Simulation summary

Q: What does PBEsol give for VWPd4 in P4/mmm?
A: The volume is 14.3 Å³ per atom.

Q: What does r2SCAN give for a (100) slab of Hf-Pt compound HfPt8 in I4/mmm, tetragonal (4.2 Å film)?
A: The surface energy is 2.33 J/m².